Computed values

Formula; Symmetry; Theory; Net magnetic moment [μB/atom]
Mg2GePBr5; P3m1; r2SCAN+rVV10; 0.00
CoNiBeSi2; P3m1, no. 156; r²SCAN; 0.00
Li7Zn6BeN7; R3, no. 146; HSE06; 0.00
Ag2GeWO6; R3, no. 146; r²SCAN; 0.00
La2CuGe6; Amm2, no. 38; r²SCAN; 0.00
RbLaO2; R-3m, no. 166; r²SCAN; 0.00
KCu8Se8; Cmmm; r2SCAN+rVV10; 0.00
AcHfO3; Pm-3m, no. 221; r²SCAN; 0.00
CuGe2P3; Cmc21; HSE06+D3; 0.00
YAlSe3; C2/m; rev-vdW-DF2; 0.00
Ba3Ni4P4H2; P4/mmm; r²SCAN; 0.00
AgCd2GaTe4; I-42m, no. 121; r2SCAN+rVV10; 0.00
Na3VSeS3; Cmc2_1, no. 36; r2SCAN+rVV10; 0.00
CsZnSb2; P2_1/c, no. 14; r²SCAN; 0.00
PbBi6O4(PO4)4; P-1, no. 2; r2SCAN+rVV10; 0.00
Th2FeSi3; P6/mmm, no. 191; r2SCAN+rVV10; 0.00